Computed values

Task: estimate the r²SCAN result for In2O2(CO3) in Pbam.
Answer: net magnetic moment 0.00 μB/atom

Task: estimate the r2SCAN+rVV10 result for Cs3Ga2AlTe6 in I-4m2, #119.
Answer: bulk modulus 29 GPa

Q: What does r²SCAN give for the (20-21) CuIr2O6 surface in P321, #150?
A: The surface energy is 1.53 J/m2.

Q: What does GGA-PBEsol give for Ni7Si in Fm-3m, #225?
A: The mean energy of a set of vacancies is 1.59 eV.

Q: What does an estimate of Ce³⁺'s light (r2SCAN+U ΔSCF and a learned potential's force constants, scaled to measurement) give for Cs2CaH4 in I4/mmm, #139?
A: The estimated energy of Ce³⁺'s 5d-4f emission is 1.98 eV.

Q: What does r²SCAN give for Y7ThN8 in P4332, #212?
A: The surface energy of the lowest termination of the easiest face is 1.13 J/m² and the work function of the lowest termination of the easiest face is 1.80 eV.

Task: estimate the r²SCAN result for YSc2Si2 in I4/mmm, #139 (remark: the magnetic order is undecided).
Answer: net magnetic moment 0.04 μB/atom

Task: estimate the r²SCAN result for Y3Si in P42/n, #86.
Answer: volume 27.4 Å³/atom

Q: What does r²SCAN give for a neutral Se vacancy in Ba3Si4Se in Pnma (Se-rich)?
A: The formation energy is 4.74 eV.

Q: What does r²SCAN give for CrFe3Co4 in R-3m, #166?
A: The root-mean-square Fermi velocity is 2.47 10⁵ m/s, the plasma frequency along a is 1.67 eV, the plasma frequency along b is 1.67 eV and the plasma frequency along c is 1.75 eV.

Q: What does r2SCAN+rVV10 give for ZnGa3ON3 in P1?
A: The net magnetic moment is 0.00 μB/atom.

Q: What does HSE06 give for Mg2SnSiAs4 in I-4, #82?
A: The calculated least direct gap is 1.90 eV and the calculated band gap with spin-orbit coupling is 1.82 eV.